## Cu2ZnGeSe4 (space group Pmn21), +1.6% biaxial strain in the (100) plane
r²SCAN results
total energy per atom referenced to zero strain: 4.081 meV per atom
mean in-plane normal stress in the tension-positive convention: 1.956 GPa